Task: estimate the scalar-relativistic r2SCAN result for an isolated neutral Ta–Os atom pair (lowest electronic state found, relative to the separated-atom limit) (remark: not checked against measurements; lacks spin-orbit coupling, which matters here).
Answer: E$_{int}$ at R = 1.1 Å 158.7 eV, E$_{int}$ at R = 1.2 Å 93.30 eV, E$_{int}$ at R = 1.3 Å 53.27 eV, E$_{int}$ at R = 1.4 Å 28.70 eV, E$_{int}$ at R = 1.5 Å 13.67 eV and E$_{int}$ at R = 1.6 Å 4.613 eV

Q: What does scalar-relativistic PBE0 give for an isolated neutral Si–V atom pair (lowest electronic state found, relative to the separated-atom limit) (remark: not checked against measurements)?
A: The E$_{int}$ at R = 0.15 Å is 11080.1 eV, the E$_{int}$ at R = 0.2 Å is 6335.8 eV, the E$_{int}$ at R = 0.25 Å is 4022.5 eV, the E$_{int}$ at R = 0.3 Å is 2736.7 eV, the E$_{int}$ at R = 0.35 Å is 1862.2 eV and the E$_{int}$ at R = 0.4 Å is 1301.3 eV.

Task: estimate the scalar-relativistic Hartree-Fock result for an isolated neutral Br–In atom pair (lowest electronic state found, relative to the separated-atom limit) (remark: not checked against measurements).
Answer: E$_{int}$ at R = 2.2 Å -2.055 eV

Q: What does scalar-relativistic ωB97M-V give for an isolated neutral Si–Ar atom pair (lowest electronic state found, relative to the separated-atom limit) (remark: not checked against measurements)?
A: The E$_{int}$ at R = 0.15 Å is 9126.1 eV, the E$_{int}$ at R = 0.2 Å is 5267.8 eV, the E$_{int}$ at R = 0.25 Å is 3313.2 eV, the E$_{int}$ at R = 0.3 Å is 2249.4 eV, the E$_{int}$ at R = 0.35 Å is 1632.2 eV and the E$_{int}$ at R = 0.4 Å is 1193.3 eV.